According to rev-vdW-DF2, the band of the torsion of OH bonded to Zr (one mode per cell) at the reacting site before the step Zr-O-H* + Hf(NMe2)4 → Zr-O-Hf(NMe2)3* + HNMe2 (earlier: ZrCl4 binds at O-H and loses Cl as HCl, then H2O replaces the grafted group's Cl with OH, releasing HCl (three times)) on (101) surface of α-cristobalite SiO₂ with 4.9 Q³ silanols/nm² (1.6 nm² surface cell) (remark: such values missed their lab check in r2SCAN+rVV10; less sure, as it couples to atoms that were held) has a harmonic frequency ω of 410 cm⁻¹.